Computed values

strontium niobium tin oxide Sr$_{2}$NbSnO$_{6}$ [I4/m, no. 87]
functional: hybrid DFT (HSE06)
volume: 13.7 Å³/atom

magnesium gold sulfide MgAu$_{2}$S$_{4}$ [I4$_{1}$/a, no. 88]
functional: r²SCAN50
calculated smallest direct gap: 3.504 eV